First-principles data

We ran PET-OMat-S (machine-learned potential) on MoAg in Cmmm, #65 (remark: doubtful: it relaxed to a cell whose proportions differ from the given one's by over 8%) and found that its modulus of rigidity (Hill average) is 44.66 GPa, its Young's modulus E in the Hill approximation is 122.7 GPa, its νH is 0.374, its polycrystalline longitudinal elastic wave velocity vl is 4.633 km s⁻¹, its shear sound speed (polycrystalline) is 2.078 km s⁻¹ and its elastic-constant Debye temperature TD is 274.9 K.
We ran MACE-MPA-0 (machine-learned potential) on Zn2GaSc3O8 in R-3m and found that its C44 is 61.42 GPa, its νH is 0.311, its polycrystalline longitudinal elastic wave velocity vl is 7.446 km s⁻¹, its shear sound speed (polycrystalline) is 3.897 km s⁻¹ and its elastic-constant Debye temperature TD is 568.1 K.
When KGaF4 in I-4m2, #119 is calculated with PBEsol, the bulk modulus is 26 GPa.
We ran PET-MAD-S 1.6 (machine-learned potential) on Sn3Si3C4Ge2 in P3m1, #156 and found that its ΔEf is 0.47 eV atom⁻¹.